First-principles data

Al2 S5 Sr2 [C2/c, monoclinic], Fe at the Al position (FeAl) by derived from HSE06, and from the study of a defect (r²SCAN, against HSE06's band edges) => distance of Fe's acceptor level from the nearer band edge 2.19 eV